Relaxed structures from a DFT study of Al(CH3CH(CH2)CH3)2Cp adsorbed on Al-terminated Ni2Al3(10-11)

They can include metastable forms and reference structures, such as a clean host or a free molecule. Learned potentials proposed many of the starting structures, and made any amorphous part.

A slab (Al97C13H23Ni48), relaxed in rev-vdW-DF2 with the first 80 atoms held:
181
Lattice="14.4624 0 0 -5.5086 13.3723 0 0 0 27.5" pbc="T T F"
Al 3.022 0.398 6
Al 11.372 2.069 6
Al 5.26 3.741 6
Al -0.852 5.412 6
Al 7.498 7.084 6
Al 1.386 8.755 6
Al 9.737 10.427 6
Al 3.625 12.099 6
Al 5.679 1.039 6.107
Al 8.526 1.554 6.054
Al -0.432 2.711 6.107
Al 2.414 3.226 6.054
Al 7.918 4.382 6.107
Al 10.764 4.897 6.054
Al 1.806 6.054 6.107
Al 4.652 6.569 6.054
Al 10.156 7.725 6.107
Al -1.46 8.24 6.054
Al 4.044 9.397 6.107
Al 6.891 9.912 6.054
Al -2.068 11.068 6.107
Al 0.779 11.583 6.054
Al 6.283 12.74 6.107
Al -5.333 13.255 6.054
Ni 1.365 1.507 7.418
Ni 9.716 3.178 7.418
Ni 3.604 4.85 7.418
Ni -2.508 6.521 7.418
Ni 5.842 8.193 7.418
Ni -0.27 9.864 7.418
Ni 8.081 11.536 7.418
Ni 1.969 13.207 7.418
Ni 10.133 0.478 7.528
Ni 4.022 2.149 7.528
Ni 12.372 3.821 7.528
Ni 6.26 5.492 7.528
Ni 0.148 7.164 7.528
Ni 8.498 8.835 7.528
Ni 2.386 10.507 7.528
Ni -3.725 12.178 7.528
Al 5.819 0.945 8.839
Al -0.292 2.617 8.839
Al 8.058 4.288 8.839
Al 1.946 5.96 8.839
Al 10.296 7.631 8.839
Al 4.184 9.303 8.839
Al -1.928 10.974 8.839
Al 6.423 12.646 8.839
Al 2.973 0.43 8.892
Al 8.477 1.587 8.946
Al 11.324 2.102 8.892
Al 2.365 3.258 8.946
Al 5.212 3.773 8.892
Al 10.716 4.929 8.946
Al -0.9 5.445 8.892
Al 4.604 6.601 8.946
Al 7.45 7.116 8.892
Al -1.508 8.273 8.946
Al 1.338 8.788 8.892
Al 6.843 9.944 8.946
Al 9.689 10.459 8.892
Al 0.73 11.616 8.946
Al 3.577 12.131 8.892
Al -5.381 13.287 8.946
Ni 10.275 0.383 10.257
Ni 4.163 2.054 10.257
Ni 12.514 3.726 10.257
Ni 6.402 5.397 10.257
Ni 0.29 7.069 10.257
Ni 8.64 8.74 10.257
Ni 2.529 10.412 10.257
Ni -3.583 12.083 10.257
Ni 12.932 1.025 10.366
Ni 6.82 2.696 10.366
Ni 0.708 4.368 10.366
Ni 9.058 6.04 10.366
Ni 2.946 7.711 10.366
Ni -3.166 9.383 10.366
Ni 5.185 11.054 10.366
Ni -0.927 12.726 10.366
Al 8.609 1.499 11.647
Al 10.846 4.844 11.646
Al 4.727 6.518 11.647
Al -1.377 8.186 11.649
Al 0.862 11.53 11.632
Al 5.775 0.98 11.748
Al -0.312 2.627 11.711
Al 2.503 3.155 11.699
Al 5.165 3.826 11.737
Al 8.031 4.303 11.719
Al 1.919 5.981 11.724
Al 10.265 7.655 11.721
Al 4.155 9.323 11.72
Al 6.977 9.857 11.651
Al -1.96 10.998 11.721
Al 6.404 12.656 11.709
Al -5.245 13.204 11.666
Al 2.914 0.452 11.751
Al 11.285 2.128 11.769
Al -0.941 5.472 11.772
Al 7.413 7.136 11.789
Al 1.3 8.812 11.769
Al 9.649 10.489 11.774
Al 3.55 12.155 11.773
Ni 13.09 0.906 13.192
Ni 6.986 2.566 13.222
Ni 0.86 4.272 13.179
Ni 9.233 5.926 13.202
Ni 3.118 7.604 13.192
Ni -2.996 9.286 13.199
Ni 5.362 10.927 13.193
Ni -0.747 12.623 13.175
Ni 1.913 13.246 13.248
Ni 1.286 1.566 13.278
Ni 9.638 3.242 13.268
Ni 3.504 4.881 13.286
Ni -2.6 6.588 13.277
Ni 5.757 8.249 13.288
Ni -0.355 9.905 13.264
Ni 8.017 11.618 13.302
Al 8.788 1.384 14.433
Al 5.215 3.67 14.437
Al 11.026 4.729 14.434
Al 4.916 6.359 14.41
Al -1.226 8.083 14.447
Al 7.163 9.746 14.434
Al 1.041 11.395 14.396
Al 3.098 0.498 14.464
Al 11.389 2.071 14.47
Al -0.49 2.751 14.465
Al 7.822 4.429 14.457
Al -0.831 5.419 14.48
Al 1.773 6.082 14.502
Al 7.509 7.068 14.509
Al 10.084 7.787 14.482
Al 1.389 8.722 14.477
Al 3.972 9.436 14.482
Al 9.767 10.445 14.479
Al -2.103 11.141 14.472
Al 3.641 12.076 14.491
Al 6.193 12.785 14.452
Al -5.108 13.166 14.526
Al 5.761 0.958 14.596
Al 2.474 3.161 14.646
H 8.361 13.033 16.318
C 5.031 1.179 16.525
C 3.468 1.086 16.621
C 2.976 2.568 16.58
Al -3.268 12.588 16.616
H -0.247 11.559 16.81
C 5.314 2.583 16.921
C 4.177 3.342 16.96
C -5.244 13.103 17.037
H 5.546 0.431 17.149
H 2.1 2.759 17.218
H 6.316 2.953 17.15
H 4.152 4.406 17.208
H 12.294 1.013 17.344
H 0.173 1.873 17.284
H -0.37 9.981 17.612
H 9.015 12.181 17.626
H 3.273 0.736 17.667
C -0.196 11.055 17.794
C -0.049 0.975 17.896
H -2.862 10.429 17.948
C 12.922 1.022 18.25
H 0.829 11.172 18.181
C -2.664 11.493 18.188
H 12.675 1.93 18.821
C -1.242 11.619 18.755
H 12.644 0.147 18.861
H -1.014 12.692 18.916
H 1.866 1.086 18.992
H -3.39 11.75 18.984
C 0.782 1.047 19.18
H 0.585 0.168 19.815
H 0.517 1.943 19.76
H -1.337 9.848 20.018
C -1.122 10.924 20.118
H -0.11 11.031 20.539
H -1.839 11.344 20.84

A slab (Al97C13H23Ni48), relaxed in rev-vdW-DF2 with the first 80 atoms held:
181
Lattice="14.4624 0 0 -5.5086 13.3723 0 0 0 27.5" pbc="T T F"
Al 3.022 0.398 6
Al 11.372 2.069 6
Al 5.26 3.741 6
Al -0.852 5.412 6
Al 7.498 7.084 6
Al 1.386 8.755 6
Al 9.737 10.427 6
Al 3.625 12.099 6
Al 5.679 1.039 6.107
Al 8.526 1.554 6.054
Al -0.432 2.711 6.107
Al 2.414 3.226 6.054
Al 7.918 4.382 6.107
Al 10.764 4.897 6.054
Al 1.806 6.054 6.107
Al 4.652 6.569 6.054
Al 10.156 7.725 6.107
Al -1.46 8.24 6.054
Al 4.044 9.397 6.107
Al 6.891 9.912 6.054
Al -2.068 11.068 6.107
Al 0.779 11.583 6.054
Al 6.283 12.74 6.107
Al -5.333 13.255 6.054
Ni 1.365 1.507 7.418
Ni 9.716 3.178 7.418
Ni 3.604 4.85 7.418
Ni -2.508 6.521 7.418
Ni 5.842 8.193 7.418
Ni -0.27 9.864 7.418
Ni 8.081 11.536 7.418
Ni 1.969 13.207 7.418
Ni 10.133 0.478 7.528
Ni 4.022 2.149 7.528
Ni 12.372 3.821 7.528
Ni 6.26 5.492 7.528
Ni 0.148 7.164 7.528
Ni 8.498 8.835 7.528
Ni 2.386 10.507 7.528
Ni -3.725 12.178 7.528
Al 5.819 0.945 8.839
Al -0.292 2.617 8.839
Al 8.058 4.288 8.839
Al 1.946 5.96 8.839
Al 10.296 7.631 8.839
Al 4.184 9.303 8.839
Al -1.928 10.974 8.839
Al 6.423 12.646 8.839
Al 2.973 0.43 8.892
Al 8.477 1.587 8.946
Al 11.324 2.102 8.892
Al 2.365 3.258 8.946
Al 5.212 3.773 8.892
Al 10.716 4.929 8.946
Al -0.9 5.445 8.892
Al 4.604 6.601 8.946
Al 7.45 7.116 8.892
Al -1.508 8.273 8.946
Al 1.338 8.788 8.892
Al 6.843 9.944 8.946
Al 9.689 10.459 8.892
Al 0.73 11.616 8.946
Al 3.577 12.131 8.892
Al -5.381 13.287 8.946
Ni 10.275 0.383 10.257
Ni 4.163 2.054 10.257
Ni 12.514 3.726 10.257
Ni 6.402 5.397 10.257
Ni 0.29 7.069 10.257
Ni 8.64 8.74 10.257
Ni 2.529 10.412 10.257
Ni -3.583 12.083 10.257
Ni 12.932 1.025 10.366
Ni 6.82 2.696 10.366
Ni 0.708 4.368 10.366
Ni 9.058 6.04 10.366
Ni 2.946 7.711 10.366
Ni -3.166 9.383 10.366
Ni 5.185 11.054 10.366
Ni -0.927 12.726 10.366
Al 8.603 1.499 11.649
Al 2.5 3.179 11.642
Al 4.724 6.513 11.641
Al 9.6 10.534 11.639
Al -5.253 13.227 11.647
Al 5.782 0.956 11.739
Al -0.324 2.64 11.717
Al 8.041 4.311 11.725
Al 10.848 4.856 11.652
Al 1.904 5.989 11.739
Al -1.364 8.176 11.663
Al 4.155 9.321 11.72
Al 6.961 9.838 11.686
Al 0.844 11.524 11.656
Al 6.384 12.67 11.699
Al 2.941 0.469 11.768
Al 11.284 2.133 11.78
Al 5.186 3.793 11.79
Al -0.943 5.463 11.758
Al 7.388 7.127 11.752
Al 10.234 7.672 11.771
Al 1.303 8.825 11.761
Al -1.984 11.01 11.766
Al 3.532 12.152 11.78
Ni 13.114 0.909 13.223
Ni 7.001 2.578 13.219
Ni 0.898 4.248 13.194
Ni 3.13 7.578 13.197
Ni -2.979 9.247 13.156
Ni 5.352 10.936 13.226
Ni 7.937 11.605 13.235
Ni 1.268 1.559 13.273
Ni 9.631 3.247 13.288
Ni 3.541 4.902 13.288
Ni 9.26 5.942 13.25
Ni -2.564 6.584 13.254
Ni 5.763 8.287 13.301
Ni -0.37 9.901 13.269
Ni -0.773 12.574 13.27
Ni 1.876 13.254 13.283
Al 9.691 10.302 14.193
Al 8.808 1.364 14.424
Al 2.688 3.026 14.421
Al 11.063 4.737 14.426
Al -0.79 5.464 14.442
Al 5.001 6.38 14.405
Al 7.603 7.221 14.405
Al 1.351 8.675 14.444
Al 1.033 11.368 14.431
Al 6.161 12.827 14.434
Al -5.039 13.007 14.407
Al 3.01 0.353 14.459
Al 5.604 1.067 14.5
Al 11.396 2.091 14.497
Al -0.497 2.783 14.47
Al 5.282 3.712 14.513
Al 7.823 4.49 14.471
Al 1.799 6.059 14.526
Al 3.931 9.428 14.471
Al 3.612 12.069 14.498
Al -1.3 8.133 14.573
Al 7.083 9.825 14.627
Al 10.256 7.714 14.687
Al -2.146 11.005 14.66
H 6.085 9.802 16.5
C 10.662 8.29 16.642
C -2.526 10.408 16.64
Al 8.84 11.009 16.563
C -2.343 8.06 16.848
H 13.78 0.141 16.917
C -1.642 9.244 16.864
C -3.956 9.822 16.907
C 6.922 10.33 17.02
H -1.906 7.082 17.064
H -0.569 9.323 17.054
H 6.47 11.323 17.212
H -3.526 13.3 17.188
H 0.725 2.067 17.27
H 10.047 7.672 17.314
H -2.273 11.271 17.274
H 7.919 7.782 17.366
C 8.854 12.784 17.518
H 6.182 7.686 17.721
C 1.217 0.061 17.983
H 10.347 9.918 18.015
C 7.151 8.046 18.109
C 1.055 1.569 18.198
C 7.093 9.553 18.356
H 8.207 12.616 18.407
H 2.001 2.038 18.514
H 8.042 9.854 18.846
H 4.985 9.627 18.881
H 0.295 1.771 18.971
H 7.368 7.496 19.038
H -3.627 11.686 19.137
C 5.957 9.901 19.324
C -3.761 12.772 19.258
H 5.935 10.979 19.544
H -2.792 13.2 19.557
H -4.469 12.928 20.089
H 6.064 9.358 20.276

A slab (Al97C13H23Ni48), relaxed in rev-vdW-DF2 with the first 80 atoms held:
181
Lattice="14.4624 0 0 -5.5086 13.3723 0 0 0 27.5" pbc="T T F"
Al 3.022 0.398 6
Al 11.372 2.069 6
Al 5.26 3.741 6
Al -0.852 5.412 6
Al 7.498 7.084 6
Al 1.386 8.755 6
Al 9.737 10.427 6
Al 3.625 12.099 6
Al 5.679 1.039 6.107
Al 8.526 1.554 6.054
Al -0.432 2.711 6.107
Al 2.414 3.226 6.054
Al 7.918 4.382 6.107
Al 10.764 4.897 6.054
Al 1.806 6.054 6.107
Al 4.652 6.569 6.054
Al 10.156 7.725 6.107
Al -1.46 8.24 6.054
Al 4.044 9.397 6.107
Al 6.891 9.912 6.054
Al -2.068 11.068 6.107
Al 0.779 11.583 6.054
Al 6.283 12.74 6.107
Al -5.333 13.255 6.054
Ni 1.365 1.507 7.418
Ni 9.716 3.178 7.418
Ni 3.604 4.85 7.418
Ni -2.508 6.521 7.418
Ni 5.842 8.193 7.418
Ni -0.27 9.864 7.418
Ni 8.081 11.536 7.418
Ni 1.969 13.207 7.418
Ni 10.133 0.478 7.528
Ni 4.022 2.149 7.528
Ni 12.372 3.821 7.528
Ni 6.26 5.492 7.528
Ni 0.148 7.164 7.528
Ni 8.498 8.835 7.528
Ni 2.386 10.507 7.528
Ni -3.725 12.178 7.528
Al 5.819 0.945 8.839
Al -0.292 2.617 8.839
Al 8.058 4.288 8.839
Al 1.946 5.96 8.839
Al 10.296 7.631 8.839
Al 4.184 9.303 8.839
Al -1.928 10.974 8.839
Al 6.423 12.646 8.839
Al 2.973 0.43 8.892
Al 8.477 1.587 8.946
Al 11.324 2.102 8.892
Al 2.365 3.258 8.946
Al 5.212 3.773 8.892
Al 10.716 4.929 8.946
Al -0.9 5.445 8.892
Al 4.604 6.601 8.946
Al 7.45 7.116 8.892
Al -1.508 8.273 8.946
Al 1.338 8.788 8.892
Al 6.843 9.944 8.946
Al 9.689 10.459 8.892
Al 0.73 11.616 8.946
Al 3.577 12.131 8.892
Al -5.381 13.287 8.946
Ni 10.275 0.383 10.257
Ni 4.163 2.054 10.257
Ni 12.514 3.726 10.257
Ni 6.402 5.397 10.257
Ni 0.29 7.069 10.257
Ni 8.64 8.74 10.257
Ni 2.529 10.412 10.257
Ni -3.583 12.083 10.257
Ni 12.932 1.025 10.366
Ni 6.82 2.696 10.366
Ni 0.708 4.368 10.366
Ni 9.058 6.04 10.366
Ni 2.946 7.711 10.366
Ni -3.166 9.383 10.366
Ni 5.185 11.054 10.366
Ni -0.927 12.726 10.366
Al 2.502 3.183 11.633
Al 10.858 4.863 11.639
Al 4.731 6.514 11.639
Al 0.845 11.52 11.649
Al 5.79 0.957 11.728
Al 8.604 1.498 11.655
Al -0.316 2.636 11.697
Al 8.05 4.298 11.7
Al 1.907 5.987 11.734
Al -1.356 8.176 11.696
Al 4.171 9.31 11.693
Al 6.991 9.85 11.706
Al 6.409 12.652 11.708
Al -5.267 13.184 11.654
Al 2.934 0.473 11.764
Al 11.281 2.135 11.776
Al 5.188 3.793 11.792
Al -0.935 5.461 11.75
Al 7.393 7.136 11.769
Al 10.236 7.671 11.773
Al 1.311 8.823 11.755
Al 9.654 10.486 11.828
Al -1.983 11.011 11.774
Al 3.527 12.155 11.77
Ni -3.018 9.269 13.117
Ni 13.096 0.938 13.185
Ni 1.254 1.573 13.24
Ni 6.994 2.584 13.22
Ni 0.908 4.248 13.188
Ni 9.252 5.936 13.205
Ni -2.535 6.584 13.213
Ni 3.127 7.572 13.179
Ni -0.35 9.883 13.238
Ni 5.326 10.944 13.186
Ni -0.755 12.594 13.236
Ni 9.627 3.255 13.284
Ni 3.546 4.897 13.284
Ni 5.75 8.296 13.279
Ni 7.953 11.551 13.332
Ni 1.874 13.264 13.288
Al 2.951 0.282 14.448
Al 8.792 1.385 14.433
Al -0.52 2.812 14.443
Al 2.712 2.989 14.394
Al 7.814 4.512 14.424
Al 11.093 4.745 14.389
Al -0.766 5.522 14.428
Al 4.995 6.4 14.4
Al 7.614 7.243 14.428
Al 1.313 8.634 14.432
Al 3.891 9.442 14.421
Al 1.048 11.344 14.409
Al 6.206 12.817 14.431
Al -5.119 13.076 14.419
Al 5.557 1.085 14.476
Al 11.381 2.087 14.49
Al 5.285 3.731 14.515
Al 1.819 6.047 14.518
Al 3.621 12.095 14.473
Al 9.729 10.372 14.588
Al 10.313 7.633 14.681
Al -1.381 8.202 14.713
Al 6.969 9.847 14.716
Al -1.998 10.981 14.665
H 5.773 10.521 16.28
C -2.22 8.711 16.51
C -2.55 10.227 16.487
C 10.878 7.988 16.617
C -4.098 10.307 16.56
H 9.257 5.555 16.916
Al 8.012 8.496 16.893
C 6.537 10.077 16.964
H -4.442 11.225 17.067
H 10.953 7.04 17.176
C 9.907 9.01 17.242
H 5.463 12.653 17.201
H -1.542 8.46 17.344
H -2.064 10.759 17.325
H 7.815 11.787 17.335
H 7.943 4.429 17.36
H 6.409 6.48 17.52
H 5.874 9.398 17.54
C 8.752 5.066 17.766
C 7.011 11.243 17.868
C 7.194 7.059 18.043
C 5.866 12.228 18.135
H 9.482 4.404 18.259
H 10.123 9.074 18.336
C 8.171 6.095 18.738
H 5.035 11.721 18.654
H 6.659 7.641 18.822
H 6.202 13.067 18.765
H 9.018 6.684 19.144
H 8.435 10.083 19.084
C 7.569 10.747 19.205
H 6.648 4.775 19.561
H 6.791 10.201 19.765
H 7.89 11.597 19.826
C 7.502 5.376 19.916
H 8.204 4.699 20.429
H 7.12 6.095 20.655

A slab (Al97C13H23Ni48), relaxed in rev-vdW-DF2 with the first 80 atoms held:
181
Lattice="14.4624 0 0 -5.5086 13.3723 0 0 0 27.5" pbc="T T F"
Al 3.022 0.398 6
Al 11.372 2.069 6
Al 5.26 3.741 6
Al -0.852 5.412 6
Al 7.498 7.084 6
Al 1.386 8.755 6
Al 9.737 10.427 6
Al 3.625 12.099 6
Al 5.679 1.039 6.107
Al 8.526 1.554 6.054
Al -0.432 2.711 6.107
Al 2.414 3.226 6.054
Al 7.918 4.382 6.107
Al 10.764 4.897 6.054
Al 1.806 6.054 6.107
Al 4.652 6.569 6.054
Al 10.156 7.725 6.107
Al -1.46 8.24 6.054
Al 4.044 9.397 6.107
Al 6.891 9.912 6.054
Al -2.068 11.068 6.107
Al 0.779 11.583 6.054
Al 6.283 12.74 6.107
Al -5.333 13.255 6.054
Ni 1.365 1.507 7.418
Ni 9.716 3.178 7.418
Ni 3.604 4.85 7.418
Ni -2.508 6.521 7.418
Ni 5.842 8.193 7.418
Ni -0.27 9.864 7.418
Ni 8.081 11.536 7.418
Ni 1.969 13.207 7.418
Ni 10.133 0.478 7.528
Ni 4.022 2.149 7.528
Ni 12.372 3.821 7.528
Ni 6.26 5.492 7.528
Ni 0.148 7.164 7.528
Ni 8.498 8.835 7.528
Ni 2.386 10.507 7.528
Ni -3.725 12.178 7.528
Al 5.819 0.945 8.839
Al -0.292 2.617 8.839
Al 8.058 4.288 8.839
Al 1.946 5.96 8.839
Al 10.296 7.631 8.839
Al 4.184 9.303 8.839
Al -1.928 10.974 8.839
Al 6.423 12.646 8.839
Al 2.973 0.43 8.892
Al 8.477 1.587 8.946
Al 11.324 2.102 8.892
Al 2.365 3.258 8.946
Al 5.212 3.773 8.892
Al 10.716 4.929 8.946
Al -0.9 5.445 8.892
Al 4.604 6.601 8.946
Al 7.45 7.116 8.892
Al -1.508 8.273 8.946
Al 1.338 8.788 8.892
Al 6.843 9.944 8.946
Al 9.689 10.459 8.892
Al 0.73 11.616 8.946
Al 3.577 12.131 8.892
Al -5.381 13.287 8.946
Ni 10.275 0.383 10.257
Ni 4.163 2.054 10.257
Ni 12.514 3.726 10.257
Ni 6.402 5.397 10.257
Ni 0.29 7.069 10.257
Ni 8.64 8.74 10.257
Ni 2.529 10.412 10.257
Ni -3.583 12.083 10.257
Ni 12.932 1.025 10.366
Ni 6.82 2.696 10.366
Ni 0.708 4.368 10.366
Ni 9.058 6.04 10.366
Ni 2.946 7.711 10.366
Ni -3.166 9.383 10.366
Ni 5.185 11.054 10.366
Ni -0.927 12.726 10.366
Al 2.491 3.171 11.642
Al 10.84 4.837 11.646
Al 4.725 6.509 11.648
Al 6.977 9.863 11.635
Al 0.872 11.539 11.637
Al -5.249 13.204 11.635
Al 8.621 1.485 11.698
Al -0.306 2.621 11.697
Al 8.037 4.306 11.719
Al 1.913 5.981 11.725
Al 10.264 7.645 11.729
Al -1.379 8.178 11.654
Al 4.162 9.319 11.7
Al -1.937 10.982 11.7
Al 6.388 12.67 11.732
Al 2.939 0.445 11.814
Al 5.773 0.979 11.75
Al 11.293 2.134 11.761
Al 5.17 3.806 11.795
Al -0.942 5.463 11.782
Al 7.411 7.151 11.765
Al 1.299 8.818 11.772
Al 9.66 10.481 11.784
Al 3.538 12.146 11.756
Ni 13.108 0.889 13.195
Ni 6.962 2.6 13.161
Ni 0.862 4.257 13.193
Ni 9.242 5.907 13.23
Ni 3.11 7.615 13.194
Ni -2.993 9.264 13.207
Ni 5.373 10.931 13.186
Ni -0.732 12.609 13.165
Ni 1.913 13.268 13.249
Ni 1.272 1.567 13.26
Ni 9.63 3.199 13.264
Ni 3.51 4.912 13.275
Ni -2.593 6.571 13.291
Ni 5.744 8.26 13.251
Ni -0.353 9.926 13.28
Ni 8.016 11.58 13.277
Al 11.305 1.947 14.447
Al -0.558 2.76 14.434
Al 2.632 3.073 14.424
Al 11.068 4.651 14.402
Al 4.889 6.408 14.427
Al -1.213 8.08 14.443
Al 7.164 9.707 14.414
Al -2.149 11.163 14.432
Al 1.083 11.419 14.401
Al 3.696 12.177 14.438
Al -5.018 13.07 14.405
Al 7.917 4.359 14.526
Al -0.819 5.423 14.5
Al 1.772 6.083 14.502
Al 7.472 7.022 14.453
Al 10.07 7.761 14.491
Al 1.389 8.74 14.481
Al 3.951 9.486 14.451
Al 9.756 10.401 14.503
Al 6.284 12.727 14.522
Al 3.099 0.446 14.551
Al 5.761 1.01 14.627
Al 5.25 3.73 14.567
Al 8.597 1.483 14.657
C 7.815 1.805 16.549
C 5.801 3.263 16.528
C 6.243 1.769 16.602
H -0.303 11.399 16.651
H 2.47 2.857 16.764
C 7.037 4.022 16.846
Al 4.322 0.447 16.944
C 8.143 3.206 16.877
H 9.153 3.543 17.127
H 7.041 5.078 17.121
H 1.013 0.844 17.158
H 8.295 1.069 17.212
H 4.955 3.516 17.184
H 0.11 2.377 17.342
C -0.448 12.053 17.54
H 6.03 1.394 17.634
H 1.471 10.041 17.666
C 0.922 1.761 17.766
C 2.244 2.523 17.817
H 1.644 12.519 17.816
H -1.263 11.553 18.105
C 3.386 1.611 18.29
H 1.3 4.448 18.256
C 0.84 12.007 18.384
C 2.107 3.803 18.643
H 3.042 4.385 18.634
C 1.3 10.564 18.621
H 0.619 1.459 18.782
H 4.171 2.215 18.785
H 3.002 0.933 19.076
H 0.533 10.003 19.18
H 2.238 10.527 19.199
H 5.899 0.421 19.588
H 1.875 3.558 19.693
C 0.665 12.735 19.72
H -0.135 12.26 20.311
H 1.589 12.701 20.317
